Computed values

* monoclinic Al2In4Ca3 (C2/m, no. 12): PBEsol ΔEf -0.38 eV/atom
* tetragonal Pt3YGe (P4mm, no. 99): optB88-vdW ΔEf -0.92 eV/atom
* orthorhombic MoReNb4 (Cmmm, no. 65): r²SCAN ΔEf -0.22 eV/atom
* monoclinic AlYSc2N4 (Cm, no. 8): BLYP (remark: doubtful: it includes the strain energy of another functional's geometry) ΔEf -1.81 eV/atom
* tetragonal AlZnRhIr (P4_222, no. 93): PBEsol ΔEf -0.68 eV/atom
* orthorhombic GaAlCuLiSe4 (Ama2, no. 40): PBEsol+D3(BJ) (remark: doubtful: it includes the strain energy of another functional's geometry) ΔEf -0.68 eV/atom
* monoclinic Ga3Al5Sb4As4 (Cm, no. 8): r²SCAN+D4 ΔEf -0.17 eV/atom
* monoclinic NaBiTi2O6 (NBT) (C2/m, no. 12): optPBE-vdW ΔEf -2.61 eV/atom
* cubic AlIrZrBa (F-43m, no. 216): r²SCAN (remark: doubtful) ΔEf -0.01 eV/atom
* tetragonal AgPt4CoRu2 (P4/mmm, no. 123): PBEsol ΔEf 0.16 eV/atom
* orthorhombic Bi2SnHg (Pmmn, no. 59): optB88-vdW (remark: doubtful: it includes the strain energy of another functional's geometry) ΔEf 0.03 eV/atom
* trigonal Sr3Ga3Ge2TaO14 (P321, no. 150): HSE06 ΔEf -2.46 eV/atom